{"formula": "antiparallel bilayer of Bi2SeTe2 sliding from AbCaB CbAcB to AbCaB AcBaC stacking", "case": "stacking written from the bottom layer up, anion sites capitalized", "xc": "optB86b-vdW", "remark": "not checked against measurements; sensitive to the choice of valence shells", "Frenkel-Kontorova shear soliton energy [eV/nm]": 0.874, "formation energy of a tensile domain wall within the FK model [eV/nm]": 1.430, "Frenkel–Kontorova soliton width for a tensile wall [nm]": 5.46}
{"formula": "reaction Al(Me-amd)(CH3)* → Al(CH3)* + Me-amd* on Al/Cu-terminated η2-CuAl(001) (axes b < c < a)", "case": "Me-amd: N,N'-dimethylacetamidinate", "xc": "rev-vdW-DF2", "remark": "this method puts whole depositions too far uphill", "reaction energy for separately adsorbed reactants and products [eV]": 0.50}
{"formula": "polar orthorhombic HfO2", "sg": "Pca21, #29", "case": "N–Y defect pair (N_O–Y_Hf), charge state 0, 3-fold coordinated O site, C1 symmetry", "xc": "PBEsol at r²SCAN's lattice", "N-O bond distance at the defect site [Å]": 1.524}
{"formula": "clean gold (111) surface", "case": "ordered monolayer of the sulfonic acid C12H26O3S (R-SO3H → RSO3* + ½ H2, R = dodecyl), molecular coverage 3.43 nm⁻², 1 per periodic cell", "xc": "rev-vdW-DF2", "remark": "without the herringbone reconstruction", "number of tail bonds in the gauche conformation [per cell]": 0, "average number of bonds to the surface [per molecule]": 2, "mean d(O_mol–Au_surf) [Å]": 2.27}
{"formula": "gallium phosphide GaP", "case": "Cr substitutional on Ga, charge 0, spin 3/2, about C3v symmetry, nucleus: P with 3 Ga at 2.35 to 2.38 Å and 1 Cr at 2.36 Å, 2.36 Å from the atom with the most spin, mean of 3 alike", "xc": "hybrid DFT (HSE06)", "remark": "the isotropic part lacks core polarization", "³¹P principal hyperfine coupling constant (smallest in magnitude) [MHz]": -49.3, "middle principal phosphorus-31 HFC value by magnitude [MHz]": -52.5, "largest-magnitude principal value of the ³¹P hyperfine tensor [MHz]": -92.8}
{"formula": "ordered Hf0.5Zr0.5O2", "sg": "Pc, #7", "case": "Au substitutional on Hf, polar orthorhombic phase, Hf and Zr in alternate (001) planes, charge 0, spin 1/2, about C1 symmetry, nucleus: O with 2 Zr at 2.06 to 2.13 Å and 1 Au at 2.20 Å, with the most spin", "xc": "r²SCAN on HSE06 geometries", "remark": "in a test radical the isotropic part was over 25% off the all-electron value", "isotropic hyperfine interaction with the oxygen-17 nucleus [MHz]": -90.6, "anisotropic ¹⁷O hyperfine coupling constant b (A∥ = a + 2b) [MHz]": -66.0}
{"formula": "Si dangling-bond defect of the Si_2O≡Si type near the interface of Al2O3 on Si(001)", "case": "0.6 Å into the Si from interface 1, the upper (001) face of Si against Al2O3, total charge -1, reaction: Si-H + H in a bond of the channel → bare Si + H2", "xc": "DFT (r2SCAN)", "remark": "one path at one site in one model; the bonds that change differ from those named; the same calculation in HSE06 missed its lab check", "forward activation energy [eV]": 1.04, "reverse activation energy [eV]": 1.01, "reaction energy, ΔE [eV]": 0.03}
{"formula": "an O vacancy near the interface of Al2O3/SiO2 on Si(001)", "case": "0.9 Å into the amorphous SiO2 from interface 4, the lower (001) face of Si against SiO2, at a site bonded to 2 Si", "xc": "hybrid DFT (HSE06)", "remark": "one site in one model; this method missed its lab check", "Fermi-contact term A_iso for Si-29, atom of highest spin density, q = +1 [MHz]": -455.8}